Q: What does DD-RSH-CAM give for tetragonal BeLi₂H₄ (space group I4̄, no. 82)?
A: The theoretical bandgap difference (lowest direct − fundamental, DD-RSH-CAM) is 0.65 eV.

Q: What does DD-RSH-CAM with spin-orbit coupling give for cubic Sn₂Cs₂O₃ (space group Pm3̄m, no. 221)?
A: The theoretical bandgap difference (lowest direct − fundamental, DD-RSH-CAM) is 0.00 eV.

Task: estimate the DD-RSH-CAM with spin-orbit coupling result for rhombohedral AgK₃Cl₄ (space group R3m, no. 160).
Answer: theoretical bandgap difference (lowest direct − fundamental, DD-RSH-CAM) 0.29 eV

Task: estimate the DD-RSH-CAM with spin-orbit coupling result for wurtzite BAs (space group P6₃mc, no. 186).
Answer: theoretical bandgap difference (lowest direct − fundamental, DD-RSH-CAM) 1.22 eV

Q: What does DD-RSH-CAM with spin-orbit coupling give for orthorhombic S₂Br₂ (space group Aea2, no. 41)?
A: The theoretical bandgap difference (lowest direct − fundamental, DD-RSH-CAM) is 0.22 eV.

Q: What does DD-RSH-CAM with spin-orbit coupling give for alpha-GaAgO₂?
A: The theoretical bandgap difference (lowest direct − fundamental, DD-RSH-CAM) is 1.47 eV.

Q: What does DD-RSH-CAM with spin-orbit coupling give for bismoclite (BiOCl)?
A: The theoretical bandgap difference (lowest direct − fundamental, DD-RSH-CAM) is 0.72 eV.

Task: estimate the DD-RSH-CAM with spin-orbit coupling result for orthorhombic CaKI₂Br (space group Cmcm, no. 63).
Answer: theoretical bandgap difference (lowest direct − fundamental, DD-RSH-CAM) 0.25 eV

Q: What does DD-RSH-CAM with spin-orbit coupling give for rhombohedral CsF₃ (space group R3̄m, no. 166)?
A: The theoretical bandgap difference (lowest direct − fundamental, DD-RSH-CAM) is 0.05 eV.

Q: What does DD-RSH-CAM with spin-orbit coupling give for CaGa2I4 (space group C2/m)?
A: The theoretical bandgap difference (lowest direct − fundamental, DD-RSH-CAM) is 0.13 eV.

Q: What does DD-RSH-CAM with spin-orbit coupling give for monoclinic Cd₂SbP₂Br (space group C2/c, no. 15)?
A: The theoretical bandgap difference (lowest direct − fundamental, DD-RSH-CAM) is 0.34 eV.

Q: What does DD-RSH-CAM with spin-orbit coupling give for tetragonal GaAgSiTe₄ (space group I4̄, no. 82)?
A: The theoretical bandgap difference (lowest direct − fundamental, DD-RSH-CAM) is 0.40 eV.

Q: What does DD-RSH-CAM give for orthorhombic MgLi₂H₄ (space group Imma, no. 74)?
A: The theoretical bandgap difference (lowest direct − fundamental, DD-RSH-CAM) is 0.45 eV.

Task: estimate the DD-RSH-CAM result for orthorhombic CaLiP (space group Pnma, no. 62).
Answer: theoretical bandgap difference (lowest direct − fundamental, DD-RSH-CAM) 0.00 eV

Q: What does DD-RSH-CAM with spin-orbit coupling give for trigonal CdMgCaN₂ (space group P3m1, no. 156)?
A: The theoretical bandgap difference (lowest direct − fundamental, DD-RSH-CAM) is 0.00 eV.

Q: What does DD-RSH-CAM give for tetragonal ScMg₃O₃N (space group P4/nmm, no. 129)?
A: The theoretical bandgap difference (lowest direct − fundamental, DD-RSH-CAM) is 0.00 eV.

Task: estimate the DD-RSH-CAM with spin-orbit coupling result for Mg2Ga2Se2S3 (space group P-3m1).
Answer: theoretical bandgap difference (lowest direct − fundamental, DD-RSH-CAM) 0.00 eV

Task: estimate the DD-RSH-CAM with spin-orbit coupling result for tetragonal ZnBaPF (space group P4/nmm, no. 129).
Answer: theoretical bandgap difference (lowest direct − fundamental, DD-RSH-CAM) 0.00 eV

Task: estimate the DD-RSH-CAM with spin-orbit coupling result for cubic PbI₂ (space group Fd3̄m, no. 227).
Answer: theoretical bandgap difference (lowest direct − fundamental, DD-RSH-CAM) 0.18 eV

Task: estimate the DD-RSH-CAM with spin-orbit coupling result for tetragonal Na₂RbBP₂ (space group I4/mmm, no. 139).
Answer: theoretical bandgap difference (lowest direct − fundamental, DD-RSH-CAM) 0.00 eV

Task: estimate the DD-RSH-CAM result for rhombohedral SmRbSe₂ (space group R3̄m, no. 166) (remark: 4f levels left out).
Answer: theoretical bandgap difference (lowest direct − fundamental, DD-RSH-CAM) 0.72 eV

Task: estimate the DD-RSH-CAM with spin-orbit coupling result for monoclinic Zn₃AsBr₃ (space group Pm, no. 6).
Answer: theoretical bandgap difference (lowest direct − fundamental, DD-RSH-CAM) 0.00 eV